Simulation summary

formula & system & method & activation energy relative to the separately adsorbed reactants [eV] \\
\hline
reaction Ru(cymene)(tmm)* + O* → Ru(cyclo[C(CH(CH3)2)CHCHC(CH2)CHCH])(tmm)* + OH* on Ru(0001) & cymene: p-cymene, tmm: trimethylenemethane & RPBE//rev-vdW-DF2 & 1.47 \\